DFT results

formula; symmetry; functional; result
cubic Ca6Mg2O; Fm-3m, no. 225; DFT-r2SCAN; "mean Bader charge (Ca) 1.17 e; mean Bader charge (Mg) -2.27 e; mean Bader charge (O) -1.62 e"
rhombohedral Ni2Fe3V(PO4)6; R3, no. 146; r2SCAN+U; formation energy -2.2 eV/atom